GeVSe3 [P-1, no. 2] by r2SCAN+rVV10 => me* 6.00 mₑ
RuCs2O2F4 [C2/m, no. 12] by r2SCAN => me* 7.80 mₑ
PdFe2TlBr8 [Cm, no. 8] by r2SCAN+U+rVV10 => me* 2.00 mₑ
C7H7ClCuNO [P21/c] by r2SCAN+rVV10 => me* 13.00 mₑ
Sn2Cs2O3 [I2_13, no. 199] by r2SCAN+rVV10 => me* 0.98 mₑ
CdNa2O2 [P2_1/c, no. 14] by r2SCAN => me* 0.36 mₑ
clinohedrite (CaZnSiO4·H2O) by r2SCAN => me* 0.50 mₑ
Ni5La9O19 [Fmm2, no. 42] by r2SCAN+U => me* 1.20 mₑ
Co6OF11 [C2] by r2SCAN+U => me* 13.00 mₑ
C28H24O4S4 [P-1, no. 2] by r2SCAN+rVV10 => me* 5.80 mₑ
normal spinel magnesium indium sulfide by r2SCAN => me* 0.40 mₑ
SrZrO3 (strontium zirconate) [P4/mbm, no. 127] by r2SCAN => me* 0.56 mₑ
LiBiPt2O4 [P4/nmm] by r2SCAN => me* 0.37 mₑ
ideal β-cristobalite silica by r2SCAN => me* 0.61 mₑ; vs experiment: SiO2 (amorphous): electron mass = 0.5 m_e (film, tunnelling effective mass, thermally grown thin oxide, Fowler-Nordheim tunnelling)
GaGeCl [Cmcm, no. 63] by r2SCAN+rVV10 => me* 0.18 mₑ
Rb3BAsP [Cc, no. 9] by r2SCAN+rVV10 => me* 0.58 mₑ